Computed values

compound  system  theory  remark  core-level Zn 2p3/2 binding energy (from the vacuum level of the adsorbate-free surface, calibrated to one measured line) [eV]
hydroxylated wurtzite ZnO(0001), with 5.6 bridging OH per nm²  surface Zn atom (bonded to 3 O; 1.5 Å below the adsorbate-free surface's top heavy atom) beside intact adsorbed MoF6, coverage 0.92 per nm²  HSE06 ΔSCF on r²SCAN+rVV10 geometries  its lab check passed, but had no case like this; the slab has an unscreened polarization field; partly dissociated, with a bond stretched by over 18%; the slab's own field lowers the top's lines by roughly 0.2 eV against the substrate's; its calibration, in a metal, may not carry over; a bond of the surface opens  1025.24